Calculated properties

1. MoVTi<sub>2</sub>C<sub>4</sub> (R3m), manganese-for-vanadium substitution, site fraction 1/4: DFT (PBEsol) substitution energy 1.57 eV
2. hP12-WB2 (P63/mmc), Ni substituting for W, 1 in 16: DFT (PBEsol) (remark: doubtful) substitution energy 1.31 eV
3. Bi<sub>2</sub>Ca<sub>4</sub>Sb (I-42d), indium-for-bismuth substitution, site fraction 1/8: hybrid DFT (HSE06) substitution energy 0.28 eV
4. ZnPtBa (P6<sub>3</sub>/mmc), rubidium-for-barium substitution, site fraction 1/8: DFT (PBEsol) substitution energy 1.61 eV
5. CoAu2CuSn4 (P2/m), Cd substituting for Cu, 1 in 4: DFT (PBEsol) substitution energy 0.85 eV
6. PdSrSb (P6<sub>3</sub>/mmc), gold-for-palladium substitution, site fraction 1/12: DFT (PBEsol) substitution energy 0.02 eV
7. AlZn<sub>3</sub>Y<sub>4</sub> (Pmmm), zirconium-for-yttrium substitution (next to 2 Al and 6 Zn), site fraction 1/16: PET-OMat-S (machine-learned potential) substitution energy 0.43 eV
8. AuLaGe (P-6m2), arsenic-for-germanium substitution, site fraction 1/12: DFT (r2SCAN) substitution energy -0.78 eV
9. Pb<sub>5</sub>S<sub>2</sub>SeTe<sub>2</sub> (C2), bromine-for-sulfur substitution (site 1 of 2), site fraction 1/6: DFT (r2SCAN) substitution energy 0.00 eV
10. Zr<sub>2</sub>Si<sub>2</sub>TeSe (P4mm), arsenic-for-silicon substitution, site fraction 1/8: DFT (PBEsol) (remark: doubtful: it relaxed to a cell whose proportions differ from the given one's by over 8%) substitution energy -0.01 eV
11. InPd<sub>7</sub> (Fm-3m), zinc-for-indium substitution, site fraction 1/4: r2SCAN+SOC substitution energy 0.60 eV
12. In<sub>2</sub>AsSb (Pm), silicon-for-antimony substitution (site 3 of 3), site fraction 1/6: hybrid DFT (HSE06) (remark: doubtful: it includes the strain energy of another functional's geometry) substitution energy 1.40 eV
13. BiIn<sub>4</sub>AuNi<sub>6</sub> (P-6m2), cadmium-for-indium substitution (site 2 of 3), site fraction 1/12: BEEF-vdW substitution energy 0.52 eV
14. D019 InNi<sub>3</sub>, vanadium-for-nickel substitution, site fraction 1/18: MACE-MPA-0 (machine-learned potential) substitution energy -0.01 eV
15. Ge11Si (C2), Ga substituting for Ge (site 1 of 6), 1 in 44: DFT (PBEsol) (remark: doubtful) substitution energy -0.09 eV
16. In<sub>3</sub>PAsSb (P-4m2), magnesium-for-indium substitution (next to 2 As and 2 P), site fraction 1/12: DFT (r2SCAN) substitution energy -0.03 eV
17. L21 AlCo<sub>2</sub>Ta, strontium-for-tantalum substitution, site fraction 1/8: DFT (PBEsol) substitution energy 3.05 eV
18. CuAu-type IrNb, silver-for-iridium substitution, site fraction 1/16: SevenNet-l3i5 (machine-learned potential) substitution energy 2.01 eV
19. Zr<sub>5</sub>P<sub>2</sub>Se<sub>4</sub> (C2/m), scandium-for-zirconium substitution (site 1 of 3), site fraction 1/15: HSE06+D3(BJ) substitution energy -0.53 eV
20. AlSc<sub>3</sub>Y<sub>2</sub>N<sub>6</sub> (C2), gallium-for-scandium substitution (site 2 of 3), site fraction 1/9: DFT (PBEsol) substitution energy 3.83 eV
21. NiTi<sub>4</sub>C<sub>2</sub> (Cmcm), aluminum-for-nickel substitution, site fraction 1/6: r2SCAN+rVV10 substitution energy 0.58 eV
22. Mg<sub>2</sub>NaCsSb<sub>2</sub> (P4mm), bismuth-for-antimony substitution (site 2 of 2), site fraction 1/8: PET-OMat-S (machine-learned potential) substitution energy 0.39 eV
23. InTlCu<sub>2</sub>S<sub>4</sub> (I-4), silicon-for-thallium substitution, site fraction 1/4: DFT (PBEsol) substitution energy -0.20 eV
24. chalcopyrite CdGeP2 (I-42d), S substituting for P, 1 in 16: hybrid DFT (HSE06) (remark: doubtful: it includes the strain energy of another functional's geometry) substitution energy 0.54 eV
25. Zr<sub>5</sub>C<sub>3</sub>Sn<sub>2</sub> (C2/m), sulfur-for-carbon substitution (site 2 of 2), site fraction 1/9: DFT (r2SCAN) substitution energy -0.39 eV
26. Zn6S3Se2Te (Cm), Sb substituting for S (site 2 of 3), 1 in 9: DFT (PBEsol) (remark: doubtful) substitution energy 2.64 eV
27. Mo<sub>3</sub>RbS<sub>3</sub> (P6<sub>3</sub>/m), potassium-for-rubidium substitution, site fraction 1/4: PET-OMat-S (machine-learned potential) substitution energy 0.09 eV
28. Al<sub>13</sub>Co<sub>4</sub> (Pnnm), gallium-for-aluminum substitution (site 8 of 15), site fraction 1/78: DFT (PBEsol) substitution energy 0.25 eV
29. Zn8S3Se3Te2 (P3m1), Bi substituting for Te (site 1 of 2), 1 in 6: r2SCAN+D3(BJ)-ATM substitution energy 1.96 eV
30. Ga<sub>2</sub>NP (P1), selenium-for-phosphorus substitution (site 2 of 2), site fraction 1/8: MACE-MPA-0 (machine-learned potential) substitution energy -0.24 eV
31. CaF2-type CoSi<sub>2</sub>, chromium-for-silicon substitution, site fraction 1/16: DFT (LDA) (remark: doubtful: it includes the strain energy of another functional's geometry) substitution energy 0.90 eV
32. Au2In (I4/mmm), Cu substituting for Au, 1 in 18: DFT (PBEsol) substitution energy 0.35 eV